Simulation summary

Formula & Symmetry & Case & Theory & Remark & Result \\
\hline
hexagonal AuBaMg & No. 187 & K substitutional on Ba, 1 of 8 replaced & r2SCAN & - & substitution energy E_sub 0.8 eV \\
δ-Al₃Pd₂ & No. 164 & Cu substitutional on Al (11-fold site), 11.1% Cu doping & PBEsol & - & electronic DOS in a window of about ±0.4 eV centered on the Fermi energy 0.313 states/eV per atom \\
rock salt InTe & - & Ru substitutional on In, 1 of 16 replaced & optB86b-vdW & - & electronic DOS in a window of about ±0.4 eV centered on the Fermi energy 0.419 states/eV per atom \\
SrCa5Ag6 & P2/m & neutral Sr-on-Ca antisite (site 3 of 3), 24-atom cell, from the pure elements & PET-MAD-S 1.6 (machine-learned potential) & - & E_form 0.2 eV \\
1T-Ta2CS2 & P-3m1 & sheet, 2 layers & TM & - & workfunction 5.4 eV \\
tetragonal CaO₆SrTi₂ & No. 121 & (100) surface plane, slab thickness = 8.1 Å & r2SCAN & - & average distance from each atom to its closest neighbor 1.990 Å; slab thickness between the outermost nuclei 7.385 Å; shortest interatomic distance d_min 1.764 Å \\
orthorhombic PtW & No. 38 & neutral vacancy on the W sublattice (next to 8 Pt and 4 W), 36-atom host supercell, Pt-rich regime & HSE06 & doubtful: it includes the strain energy of another functional's geometry & E_form 3.0 eV \\
triclinic Ag₂HPS₄ & No. 1 & - & r2SCAN & - & unit-cell edge length a 5.567 Å; cell parameter along the b axis 5.618 Å; c 6.273 Å; ρ_calc 3.934 g/cm^3; average distance from each atom to its closest neighbor 1.979 Å; average nearest-neighbor distance around Ag (CN = 4) 2.614 Å \\
Hf2Zr3C2N3 & I4/mmm & (001) surface, 11.4 Å film & PBEsol & - & electronic DOS in a window of about ±0.2 eV centered on the Fermi energy 0.344 states/eV per atom \\
Mg3Pt2PdGa3 & P-62m & - & SevenNet-0 (machine-learned potential) & doubtful: it relaxed to a cell whose proportions differ from the given one's by over 8% & elastic stiffness coefficient c44 27.25 GPa; νH 0.411; longitudinal acoustic velocity (polycrystalline average) 3.446 km/s; transverse wave speed cT in a polycrystalline solid 1.337 km/s; Debye temperature from elastic constants 175.4 K \\
Ta5Rh & Cmmm & (010) surface, 13.6 Å film & r2SCAN+SOC & doubtful: it includes the strain energy of another functional's geometry & specific surface energy 3.0 J/m2 \\
LuCu2Si2 & I4/mmm & (100) surface, 3.9 Å film & HSE06 & doubtful: it includes the strain energy of another functional's geometry & specific surface energy 1.7 J/m2 \\
Ca3Cu3AsPSb & P-62c & - & PET-OMAD-S (machine-learned potential) & - & atomic volume 19 A^3/atom \\
cubic AuMg₇ & No. 225 & - & LAK & doubtful & electronic DOS in a window of about ±0.4 eV centered on the Fermi energy 0.444 states/eV per atom \\
NbPTa₂ & - & (010) slab, film thickness ~14 Å, plane indexed on the ordered lattice & r2SCAN & - & electronic DOS in a window of about ±0.2 eV centered on the Fermi energy 0.630 states/eV per atom \\
monoclinic Cd₃Mg₄Te₈Zn & No. 5 & - & r2SCAN+D3(BJ) & - & average electron effective mass 0.16 m_0 \\
rhombohedral Ni₄Sn₂YZn & No. 166 & (112̄0) surface plane, slab thickness = 6.3 Å & PBEsol & doubtful & electronic DOS in a window of about ±0.2 eV centered on the Fermi energy 0.623 states/eV per atom \\
TaSi2C3 & Cmc21 & (110) surface, 4.9 Å film & r2SCAN+SOC & - & specific surface energy 2.4 J/m2 \\
rhombohedral Ag₂Cr₃S₈Ta & No. 166 & neutral Ag antisite on the S site (next to 1 Ag and 3 Cr), 28-atom simulation cell & PBEsol & - & electronic DOS in a window of about ±0.4 eV centered on the Fermi energy 0.278 states/eV per atom; spin polarization ratio near the Fermi energy 3.88 %; net spin magnetization integrated over the cell 16.98 μB; largest local magnetic moment (spin contribution) 2.758 μB \\
Pt5Al & P-62m & (10-10) surface, 16.6 Å film & r2SCAN & - & specific surface energy 2.0 J/m2 \\
Hf2NbCr2C5 & R3m & - & r2SCAN & - & unit-cell edge length a 3.172 Å; c 37.26 Å \\
hexagonal B₃Ir & No. 194 & neutral vacancy on the B sublattice (6-fold site), 32-atom simulation cell & LDA & - & electronic DOS in a window of about ±0.4 eV centered on the Fermi energy 0.381 states/eV per atom \\
Pd6Cu2Ge & C2/m & - & PET-OMat-S (machine-learned potential) & - & atomic volume 15 A^3/atom \\
hexagonal NiSb₂Y₆ & No. 189 & neutral vacancy on the Y sublattice (11-fold site), 27-atom simulation cell & PBEsol & - & average nearest-neighbor outward relaxation at the defect site -0.007 Å; largest host-atom relaxation distance 0.373 Å \\